Computed values

DFT (PBE) gives the (1 0 0) surface plane of Al₃Ag (space group C2/m) (film thickness 4.8 Å) a calculated VBM–CBM gap of 0.00 eV.